DFT results

At the DFT-r2SCAN level, In4PtMg (I4/mcm, #140) shows a nearest neighbours (Mg–Pt) of 2.74 Å and a nearest neighbours (Pt–In) of 2.90 Å.
According to DFT-r2SCAN, Hf6Fe5Ga (Immm) has a nearest neighbours (Hf–Fe) of 2.71 Å and a nearest neighbours (Hf–Ga) of 2.79 Å.
According to DFT-r2SCAN, Y2Li2Ge3 (Cmcm, #63) has a nearest neighbours (Ge–Ge) of 2.46 Å, a nearest neighbours (Li–Ge) of 2.52 Å and a nearest neighbours (Y–Ge) of 3.02 Å.
At the DFT-r2SCAN level, Al3Zn2Ba2 (C2/m, #12) shows a nearest neighbours (Zn–Al) of 2.58 Å, a nearest neighbours (Al–Al) of 2.62 Å and a nearest neighbours (Ba–Zn) of 3.46 Å.
According to DFT-r2SCAN, Hf2MoCr3 (R-3m) has a nearest neighbours (Mo–Cr) of 2.56 Å and a nearest neighbours (Hf–Cr) of 3.00 Å.
According to DFT-r2SCAN, ZnRh6Cr (P4/mmm, #123) has a nearest neighbours (Cr–Rh) of 2.66 Å, a nearest neighbours (Rh–Rh) of 2.66 Å and a nearest neighbours (Rh–Zn) of 2.68 Å.
According to DFT-r2SCAN, Sr2PuHfN4 (P2/m) has a nearest neighbours (Hf–N) of 2.25 Å, a nearest neighbours (Pu–N) of 2.36 Å and a nearest neighbours (Sr–N) of 2.63 Å.
According to DFT-r2SCAN, Al3Rh2NiZrHf2 (Amm2, #38) has a nearest neighbours (Ni–Al) of 2.43 Å, a nearest neighbours (Rh–Al) of 2.70 Å, a nearest neighbours (Hf–Rh) of 2.74 Å and a nearest neighbours (Zr–Rh) of 2.76 Å.
At the DFT-r2SCAN level, FeMn3N3 (P6_3/mmc, #194) shows a nearest neighbours (Fe–N) of 1.89 Å and a nearest neighbours (Mn–N) of 1.97 Å.
At the DFT-r2SCAN level, GaCrTi2 (P4/mmm, #123) shows a nearest neighbours (Ti–Cr) of 2.62 Å and a nearest neighbours (Ti–Ga) of 2.74 Å.
At the DFT-r2SCAN level, ZnBaOSe (Cmcm, #63) shows a nearest neighbours (Zn–O) of 1.98 Å, a nearest neighbours (Zn–Se) of 2.44 Å and a nearest neighbours (Ba–O) of 2.90 Å.
At the r2SCAN+rVV10 level, rock-salt thallium(I) bromide shows a nearest neighbours (Tl–Br) of 3.30 Å.
At the r2SCAN+rVV10 level, ThY2Rb3S6 (C2/m, #12) shows a nearest neighbours (Y–S) of 2.78 Å, a nearest neighbours (Th–S) of 2.81 Å and a nearest neighbours (Rb–S) of 3.27 Å.
At the r2SCAN+rVV10 level, Tl3ErBi2Se6 (C2/m) shows a nearest neighbours (Er–Se) of 2.85 Å, a nearest neighbours (Bi–Se) of 2.94 Å and a nearest neighbours (Tl–Se) of 3.24 Å.
According to r2SCAN+rVV10, C12H14CuO7P2 (C2/c, #15) has a nearest neighbours (H–O) of 0.99 Å, a nearest neighbours (H–C) of 1.08 Å, a nearest neighbours (C–C) of 1.39 Å, a nearest neighbours (P–O) of 1.52 Å and a nearest neighbours (Cu–O) of 1.91 Å.
According to DFT-r2SCAN, W3NiP4 (Pm) has a nearest neighbours (Ni–P) of 2.38 Å and a nearest neighbours (W–P) of 2.41 Å.